Simulation summary

C14 Ni3SiTi2 | r2SCAN | shear modulus: 108 GPa | Young's modulus: 275 GPa
AlAu2Ti in Fm-3m, no. 225 | r2SCAN | shear modulus: 26 GPa | Young's modulus: 73 GPa